Simulation summary

ScSb3Se4TeS (Pm), pressure: 3 GPa
functional: r2SCAN0
calculated Eg: 1.10 eV

BaCrS2 (P4/nmm), ε_biax = +3% in the (001) plane
functional: WC
average DOS within approximately ±0.2 eV of the Fermi level: 0.166 states/eV per atom
spin polarization near EF: 82.58 %
largest atomic spin magnetic moment: 3.695 μ_B

Sr2CuAuIn4 (Amm2)
functional: vdW-DF-cx
remark: doubtful
average DOS within approximately ±0.2 eV of the Fermi level: 0.431 states/eV per atom

U3ReO12 (Im-3m)
functional: DFT-HSE06
largest atomic spin magnetic moment: 0.294 μ_B

Hf2MoIn (P4/mmm)
functional: DFT-r2SCAN
average DOS within approximately ±0.2 eV of the Fermi level: 0.501 states/eV per atom
mean Fermi speed: 4.471 10⁵ m/s
GH: 60.77 GPa
modulus of elasticity (Hill average): 158.3 GPa
elastic tensor component C11: 224.9 GPa
elastic tensor component C12: 98.17 GPa

Sc3Au2Al4 (C2/m), on the lattice of Sc3Au2Ga4
functional: DFT-r2SCAN
average distance from each atom to its closest neighbor: 2.645 Å
Al-site bond length averaged over the 3 nearest neighbours: 2.533 Å

UNi2Si2 (P4/nmm)
functional: DFT-r2SCAN
remark: doubtful
ΔEf: -0.68 eV per atom

ordered PbS0.25Se0.5Te0.25 (P4/mmm)
functional: DFT-r2SCAN
elastic tensor component C13: 11.95 GPa
elastic tensor component C33: 122.2 GPa
elastic tensor component C44: 15.91 GPa
isotropic Poisson ratio (VRH): 0.263
longitudinal sound velocity vl (polycrystalline): 3.311 km/s
aggregate shear-wave velocity VS: 1.877 km/s

TiAg (P4/mmm)
functional: EAM (force field)
elastic tensor component C44: 44.91 GPa
isotropic Poisson ratio (VRH): 0.381
longitudinal sound velocity vl (polycrystalline): 4.575 km/s
aggregate shear-wave velocity VS: 2.009 km/s
Debye temperature from elastic constants: 259.1 K

Al3SbO7 (R3m)
functional: MACE-MPA-0 (machine-learned potential)
mean atomic volume: 11.7 Å³ per atom

Sc3Zn (Pm-3m)
functional: DFT-r2SCAN
ΔEf: -0.12 eV per atom

VRe8 (I4/mmm)
functional: PET-OMAD-S (machine-learned potential)
ΔEf: 0.16 eV per atom

PbZrN2 (R-3m), at the lattice parameters of CaZrN2
functional: DFT-PBEsol
bulk modulus B: 257 GPa

NbMo5W3 (Imm2)
functional: DFT-r2SCAN
theoretical density: 12.96 g/cm3
average distance from each atom to its closest neighbor: 2.726 Å
a-axis length: 3.173 Å
lattice parameter b: 9.524 Å
c-axis length: 9.529 Å
Nb-site bond length averaged over the 8 nearest neighbours: 2.772 Å

Ca2Ti2As2OCl2 (I4/mmm)
functional: DFT-HSE06
calculated Eg: 0.00 eV

TiSi2-type TiGe2, +1% biaxial (010) strain at constant perpendicular cell length
functional: PET-OMAD-S (machine-learned potential)
strain energy Es: 3.215 meV per atom
direction-averaged in-plane stress σip (positive for tension): 3.236 GPa

TiWS2Se2 (P-3m1), +0.5% biaxial strain in the (0001) plane
functional: HSE06+D3(BJ)
mean atomic volume: 18.7 Å³ per atom

KB3S5 (P1)
functional: DFT-HSE06
mean atomic volume: 21.3 Å³ per atom

MnSnSe4 (P2/m), parallel spins
functional: DFT-HSE06
average DOS within approximately ±0.4 eV of the Fermi level: 0.187 states/eV per atom
spin polarization near EF: 56.15 %
largest atomic spin magnetic moment: 3.742 μ_B

HfNi2Si2 (I4/mmm), +1% uniaxial strain along [110]
functional: DFT-r2SCAN
a-axis length: 3.739 Å
c-axis length: 9.561 Å
theoretical density: 8.749 g/cm3
average distance from each atom to its closest neighbor: 2.369 Å
smallest first-neighbour distance of silicon: 2.245 Å
largest Si–ligand distance in the first coordination shell: 2.295 Å

TaLi5Zn4 (P4/mmm)
functional: DFT-r2SCAN
theoretical density: 5.208 g/cm3
average distance from each atom to its closest neighbor: 2.647 Å
a-axis length: 2.647 Å
c-axis length: 21.72 Å
Li-site bond length averaged over the 12 nearest neighbours: 2.795 Å

W3Pt (Pm-3n)
functional: DFT-HSE06
calculated Eg: 0.00 eV

Nb8Fe (I4/mmm)
functional: DFT-PBEsol
bulk modulus B: 193 GPa

YRu2Zn3 (P6/mmm)
functional: DFT-PBEsol
average DOS within approximately ±0.2 eV of the Fermi level: 0.709 states/eV per atom
GH: 50.03 GPa
modulus of elasticity (Hill average): 134.2 GPa
elastic tensor component C11: 183.3 GPa
elastic tensor component C12: 116.7 GPa
elastic tensor component C13: 100.3 GPa

MnAl (Pm-3m), +0.75% uniaxial strain along [111]
functional: PBEsol+DMFT
largest lasting magnetic moment of any d shell in the paramagnetic regime: 1.985 μ_B
maximum equal-time d-shell moment: 2.581 μ_B
mass enhancement m*/m: 4.347

GdCuAl4Ge2 (R-3m)
functional: DFT-PBEsol
theoretical density: 5.276 g/cm3
average distance from each atom to its closest neighbor: 2.540 Å
a-axis length: 4.119 Å
c-axis length: 30.46 Å
Gd-site bond length averaged over the 6 nearest neighbours: 2.932 Å

PdZrMoSe6 (P3m1)
functional: DFT-HSE06
remark: doubtful: it includes the strain energy of another functional's geometry
ΔEf: -0.68 eV per atom

ordered W0.5Mo0.5O3, 2D slab
functional: DFT-r2SCAN
a-axis length: 3.708 Å
lattice parameter b: 3.821 Å
average distance from each atom to its closest neighbor: 1.776 Å
thickness excluding van der Waals radii: 6.347 Å

AuAg2 (Immm)
functional: PET-OMat-S (machine-learned potential)
GH: 22.90 GPa
modulus of elasticity (Hill average): 63.90 GPa
isotropic Poisson ratio (VRH): 0.395
longitudinal sound velocity vl (polycrystalline): 3.212 km/s
aggregate shear-wave velocity VS: 1.337 km/s
Debye temperature from elastic constants: 172.3 K

PdNb2Te6 (C2/m), under uniaxial strain of -4.5% in the [010] direction
functional: MS-B86bl
average DOS within approximately ±0.2 eV of the Fermi level: 0.236 states/eV per atom

Nb2ZrSeTe5 (P3m1)
functional: r2SCAN+D3(BJ)
average DOS within approximately ±0.2 eV of the Fermi level: 0.603 states/eV per atom

ordered Cd0.6Hg0.4Se0.4Te0.6 (Cm), ε_biax = +1.6% in the (001) plane
functional: MACE-MPA-0 (machine-learned potential)
strain energy Es: 3.776 meV per atom
direction-averaged in-plane stress σip (positive for tension): 1.083 GPa